Calculated properties

monoclinic gallium oxide, interstitial C, in the growth that favours it most, with chemical potentials relative to the elements of 0 eV for C
functional: r2SCAN with HSE06 band edges
remark: a lower state may be missing; not checked against measurements
E_f(q = +2, E_F = E_VBM): -1.24 eV
E_f(q = +1, E_F = E_VBM): 2.38 eV
E_f(q = 0, E_F = E_VBM): 5.24 eV

one Sb atom on free-standing monolayer 1H-NbS2 with two S vacancies, one in each face and as close as they can be
functional: RPBE on rev-vdW-DF2 geometries
remark: the same calculation in r2SCAN+rVV10 missed its lab check
binding energy at the most stable site, relative to the free atom (positive = bound): 2.39 eV
transition-state energy for penetration relative to the free atom: -0.90 eV
energy of the most strongly bound site measured from the adatom state on the pristine sheet: -0.34 eV
energy relative to an adatom on the pristine sheet at the transition state for passing through: 1.15 eV

Rh(CH₂CHCH₂)₂(CH₂CHCH)* → Rh(CH₂CHCH₂)₂* + CH₂CHCH* reaction on silicon-terminated MnP-type RhSi(011) (axes b < a < c)
functional: RPBE//rev-vdW-DF2
remark: the saddle has no imaginary mode on a rigid slab; the barrier may be too low, as DFT didn't follow the whole path
E_a from the adsorbed reactant: 0.43 eV

gas-phase reaction SnMe3(dmp) → SnMe3 + dmp, dmp: 3-dimethylaminopropyl
functional: r2SCAN-D4//PBE0-D3(BJ)
remark: not checked against measurements
bond dissociation enthalpy (BDE) at 298 K: 255.6 kJ/mol

hydroxylated hexagonal La₂O₃(0001) surface with 10.0 OH/nm², reaction O-H* + O-Hf(C5H5)(NMe2)2* → (O)2Hf(C5H5)(NMe2)* + HNMe2 (later ligand exchange; following O-H* + HfCp(NMe2)3 → O-Hf(C5H5)(NMe2)2* + HNMe2; the grafted Hf is bonded to one O and one OH of the surface), 1.20 nm² cell
functional: transition-state theory on rev-vdW-DF2//r2SCAN+rVV10
remark: r2SCAN+rVV10 missed its lab check on barriers; the products lie above the transition state
log10 of the rate constant in s⁻¹ at 100 °C: 11.0
log10 of the rate constant in s⁻¹ at 200 °C: 11.4
log10 of the rate constant in s⁻¹ at 300 °C: 11.7
log10 of the rate constant in s⁻¹ at 400 °C: 11.9

diamond cubic Si in Fd-3m, Se on Si's site next to a vacancy of Si, charge 0, spin 1, about C3v symmetry, nucleus: Si with 4 Si at 2.35 to 2.37 Å, 2.37 Å from the atom with the most spin, mean of 6 alike
functional: DD-PBE0 on HSE06 geometries
remark: the ground state is unsure
Voronoi atomic spin population ρ: 0.048 electrons

molybdenum in Im3̄m, kink in a step parallel to the [001] direction on the (110) facet, unreconstructed, from the vicinal (10 5 -1) surface with kinks 7.8 Å apart and terraces 6.6 Å wide
functional: RPBE on rescaled PBEsol geometries
remark: the same calculation in r2SCAN+rVV10 missed its lab check; not converged with the slab's thickness or the k-mesh; negative in at least one functional, perhaps from numerical error or the kinks' interaction
kink energy: -41 meV

CCCHCCO adsorbed on the Cu(111) surface
functional: rev-vdW-DF2
net QTAIM charge on the adsorbate: -0.73 e
work-function difference between the surface with and without the adsorbate, one adsorbate per 0.9 nm²: -0.37 eV
upper end of the adsorbate's harmonic vibrational spectrum: 3031 cm⁻¹

sinoite (disilicon dinitride oxide), missing N atom adjacent to a F substitutional on O, charge +1, spin 1/2, about C1 symmetry, nucleus: Si with 2 N at 1.72 to 1.73 Å, 2.65 Å from the atom with the most spin
functional: PBEsol on HSE06 geometries
remark: this charge is never the stable one; the isotropic part lacks core polarization
isotropic ²⁹Si hyperfine parameter A_iso: 47.8 MHz
axial spin-dipolar term b of the ²⁹Si A-tensor (A∥ = a_iso + 2b): -19.9 MHz

Ge-Ge bond-breaking step in germanium etching by aqueous F⁻ (cluster model GeH(GeH₃)F-GeH₃), 3 further explicit waters, etchant at 1 mol/L, associative path
functional: ωB97M-V/SMD//B3LYP-D4
remark: this method missed its lab check; ωB97M-V's barriers for Ge and SiGe are far above those from measured etch rates
gas-phase electronic contribution to the activation free energy at 25 °C: -18.9 kJ/mol
contribution of implicit solvation to the free energy of activation at 25 °C: 86.3 kJ/mol
ZPE correction to the activation free energy at 25 °C: -2.7 kJ/mol
thermal enthalpy contribution to the Gibbs free energy of activation at 25 °C: -3.8 kJ/mol
entropic contribution (−TΔS‡) to the Gibbs free energy of activation at 25 °C: 64.8 kJ/mol

Si-N bond breaking by H2O (H₃PO₄-assisted, aqueous, Si3N4 cluster model Si(NH₂)F₂-NHSiH₃), 3 further explicit waters, etchant at 1 mol/L, associative path
functional: r2SCAN-D4/SMD//B3LYP-D4
remark: this method missed its lab check
Gibbs free energy of the third intermediate (adduct) relative to the separated reactants at 25 °C: -56.4 kJ/mol
G(INT4, adduct) − G(separated reactants) at 25 °C: -62.9 kJ/mol
G_rel of the 5th TS (Si-O bond scission, T = 25 °C, referenced to separated reactants): -4.6 kJ/mol
relative Gibbs energy of intermediate 5 (adduct, 25 °C, separated reactants = 0): -38.6 kJ/mol
Gibbs energy of the sixth transition state relative to the separated reactants (Si-O forms, 25 °C): -4.1 kJ/mol
INT6 adduct free energy at 25 °C referenced to infinitely separated reactants: -55.0 kJ/mol

amorphous InGaZnO₄ with a low mass density of 4.75 g cm⁻³, Ga atom (neighbours O at 1.82, 1.86, 1.87 and 1.89 Å; nearest metal In at 2.96 Å; 2.83 Å from the defect) at interstitial H (charge +1; as a hydroxyl; nearest metals In at 2.6 Å, In at 2.6 Å, Ga at 2.8 Å, Zn at 3.4 Å and In at 3.5 Å)
functional: r2SCAN ΔSCF
remark: not checked against measurements; a learned potential made the glass; without the cell's charged background, about 0.2 eV higher per unit of positive charge
Ga 2p binding energy relative to the average for gallium in the defect-free film: 0.19 eV

gas-phase dissociation WF6(NMe3) → WF6 + NMe3
functional: B2GP-PLYP-D3(BJ)//ωB97X-D3(BJ)
remark: not checked against measurements
bond dissociation energy at 0 K: 0.52 eV

amorphous In-Ga-Zn oxide (In:Ga:Zn = 3:1:1), In atom (neighbours O at 2.12, 2.15, 2.15, 2.17 and 2.34 Å; nearest metal In at 3.13 Å; 2.12 Å from the defect) with the most spin in its sphere at an O vacancy (charge +1; the missing O was bonded to 3 In and 1 Zn; nearest metals In at 2.1 Å, In at 2.3 Å, Zn at 2.6 Å, In at 2.7 Å and Zn at 2.9 Å)
functional: LAK on r2SCAN geometries
remark: not checked against measurements; a learned potential made the glass; it may ionize in a larger cell; the isotropic part lacks core polarization; this form is never the stable one in HSE06
Fermi contact term for ¹¹⁵In: 1432 MHz
¹¹⁵In A-tensor principal value (smallest by absolute value): 1394 MHz
A_mid(¹¹⁵In) (hyperfine principal value of intermediate magnitude): 1397 MHz
principal ¹¹⁵In hyperfine coupling constant of greatest magnitude: 1505 MHz

non-crystalline HfO₂ layer over a non-crystalline In₃GaZn₂O₈ underlayer, O atom (bonded to 1 Ga at 1.80 Å, 1 Zn at 1.95 Å and 1 In at 2.14 Å; 3.0 Å from the defect's centre; 1.7 Å into the amorphous In3GaZn2O8 from the interface) at an O vacancy with added F (charge +1; 0.6 Å into the amorphous In3GaZn2O8 from the interface) in a stack
functional: DFT-HSE06
remark: one small model of the interface; includes a wider rearrangement of the stack
O IAO charge (ground state): -0.95 e

gaseous WF2, name: tungsten difluoride
functional: ωB97M-V//ωB97X-D3(BJ)
remark: a ground state's spin is unsure
ΔE_el(triplet → quintet): 0.50 eV

the reaction AlCl* → Al* + Cl* on Al/Ir-terminated IrAl(110)
functional: RPBE//rev-vdW-DF2
E_a from the adsorbed reactant: 1.47 eV
transition-state energy relative to the gas-phase reactant: -1.51 eV

clean (111) facet of Cu₂O, ordered monolayer of the phosphonic acid C7H9O3P (R-PO(OH)2 → RPO3H* + H*, R = benzyl, H* on a surface anion), 4.84 molecules per nm², 3 per cell
functional: BEEF-vdW on rev-vdW-DF2 geometries
remark: not checked against measurements; a non-stoichiometric surface may be more stable; not every molecule is bonded to the surface; protons moved, so the layer isn't quite the equation's product; includes a rearrangement of the surface
reaction energy per molecule relative to the uncoated surface and gas-phase molecules (negative = favorable): -1.53 eV

Ga-Zn-O in the amorphous phase (Ga:Zn at. ratio 5:1), O atom (bonded to 2 Ga; 3.61 Å from the defect) at interstitial H (charge -1; as H on metal; nearest metals Ga at 1.6 Å, Ga at 2.1 Å, Ga at 3.0 Å, Ga at 3.1 Å and Zn at 3.3 Å)
functional: DFT-r2SCAN
remark: such values missed their lab check; a learned potential made the glass; usually not the lowest form at this charge; includes a lasting rearrangement of the glass
electric quadrupole coupling constant C_Q of the O-17 nucleus: -5.65 MHz
η_Q: 0.66

a-SiO₂ with a surface OH coverage of 4.1 per nm², reaction O-[C4H12NSi]* + WCl5 → O-WCl4* + [C4H12NSi]Cl at a full inhibitor layer of bis(dimethylamino)dimethylsilane (bound by SiMe2(NMe2)2 + H* → SiC4H12N* + C2H7N; 2.1 per nm²), 1.45 nm² cell
functional: HSE06-D3(BJ)//r2SCAN+rVV10
remark: not checked against measurements; one patch of a glass that a learned potential made; the slab has a lower form
transition-state level, with the zero of energy at the separated reactants: 1.91 eV
activation energy from the adsorbed state: 3.01 eV
reaction energy from the separated reactants to the adsorbed products: 0.14 eV
reaction energy from the separated reactants to the separated products: 0.08 eV

Si₀.₅Ge₀.₅(100)-(2×1), with one F on each dimer atom, etch step (*Ge)2(*SiF)GeF + HF(g) → (*Ge)(*SiF)GeF2 + *GeH (HF breaking the Ge-Ge back bond), 1.22 nm² cell
functional: r2SCAN+rVV10
remark: one random arrangement of the alloy
r(Ge–F) for the newly formed bond, product: 1.73 Å
r(Ge–H) for the newly formed bond, product: 1.53 Å

a-Al₂O₃ with a surface OH coverage of 7.2 per nm², reaction O-[C4H12NSi]* + AlMe3 → O-AlMe2* + [C4H12NSi]Me (AlMe3 = trimethylaluminium) at a full inhibitor layer of bis(dimethylamino)dimethylsilane (bound by SiMe2(NMe2)2 + H* → SiC4H12N* + C2H7N; 1.8 per nm²), 1.11 nm² cell, gas at 10 Pa
functional: transition-state theory on ωB97M-V//r2SCAN+rVV10
remark: not checked against measurements; from a constrained structure, not a true saddle; one patch of a glass that a learned potential made; the slab has a lower form; with estimated vibrations
log10 of the rate constant from the adsorbed state in s⁻¹ at 250 °C: -5.1

amorphous RuO₂ film on Ru(0001) bearing 3.8 OH/nm² (model of the native oxide on Ru), reaction O-[C3H9Si]* + MoCl5 → O-MoCl4* + [C3H9Si]Cl at a full inhibitor layer of (dimethylamino)trimethylsilane (bound by SiMe3(NMe2) + H* → SiC3H9* + C2H7N; 2.5 per nm²), less one molecule per cell,, 1.57 nm² cell
functional: optB88-vdW//r2SCAN+rVV10
remark: not checked against measurements; a surface atom is drawn up, over an unknown barrier; an unconfirmed saddle; its electronic state is in doubt; one patch of a glass that a learned potential made; other bonds change too
transition-state level, with the zero of energy at the separated reactants: 0.61 eV
activation energy from the adsorbed state: 2.37 eV

CHC* dissociation to C2* + H* on the HfN(100) surface exposing both Hf and N
functional: rev-vdW-DF2
remark: the program warned about an electronic state
C-H bond length in the transition state (breaking bond): 1.52 Å
ν‡ (magnitude of the imaginary frequency, fixed slab): 1030 cm⁻¹
Bader charge on the adsorbate in the transition state (net): -1.38 e
ZPVE correction to the forward barrier height: -0.15 eV